[DFT-PBEsol] YRu2Li3 (P6/mmm) (remark: without LO-TO splitting): highest optical phonon frequency at Γ = 617 cm^-1
[MACE-MPA-0 (machine-learned potential)] Nb-Cu-Ni compound Nb8CuNi3 (C2/m) (remark: without LO-TO splitting): highest optical phonon frequency at Γ = 223 cm^-1
[DFT-PBEsol] ordered Cs0.5Rb0.5CdBi (P4mm) (remark: without LO-TO splitting): highest optical phonon frequency at Γ = 123 cm^-1
[DFT-PBEsol] BaTiSe3 (barium titanium selenide) (Pm-3m) (remark: without LO-TO splitting): highest optical phonon frequency at Γ = 225 cm^-1